LiCaSb (210) (No. 62) was studied in r2SCAN meta-GGA, where its VBM depth below vacuum equals 4.30 eV.
Within r2SCAN+rVV10, Ag2SnTeS2 (100) (No. 36) is found to have a VBM depth below vacuum of 5.51 eV.
Within r2SCAN+rVV10, the (011) surface of SbPS4 (P-1) is found to have a VBM depth below vacuum of 6.32 eV.
In2SnSe (110) (No. 122) was studied in r2SCAN meta-GGA, where its VBM depth below vacuum equals 4.72 eV.
Within r2SCAN meta-GGA, the (10-10) surface of MgMoN2 (P63/mmc) is found to have a VBM depth below vacuum of 3.37 eV.
Within r2SCAN meta-GGA, the (102) surface of ZnBe3Te4 (I-42m) is found to have a VBM depth below vacuum of 5.52 eV.
MgSe2O5 (001) (No. 60) was studied in r2SCAN meta-GGA, where its VBM depth below vacuum equals 6.25 eV.
Within r2SCAN+rVV10, the (001) surface of AgIn3Sb2Te2 (P-4m2) is found to have a VBM depth below vacuum of 5.39 eV.
Within r2SCAN+U, spinel MnFe2O4 (100) is found to have a VBM depth below vacuum of 5.17 eV.
Within r2SCAN meta-GGA, CsCl-type CaO (221) is found to have a VBM depth below vacuum of 3.99 eV.
Within r2SCAN meta-GGA, the (01-12) surface of PbZnF6 (R-3) is found to have a VBM depth below vacuum of 9.90 eV.
Within r2SCAN+rVV10, Na3PS4 (100) (No. 217) is found to have a VBM depth below vacuum of 6.03 eV.
Ruddlesden–Popper Sr3Ti2O7 (001) was studied in r2SCAN+U+rVV10, where its VBM depth below vacuum equals 4.11 eV.
The (0001) surface of Sb2TeI (R-3m) was studied in r2SCAN+rVV10, where its VBM depth below vacuum equals 4.31 eV.
CaAs2O6 (10-11) (No. 162) was studied in r2SCAN meta-GGA, where its VBM depth below vacuum equals 7.39 eV.
RbYMnWO6 (001) (No. 4) was studied in r2SCAN+U, where its VBM depth below vacuum equals 2.22 eV.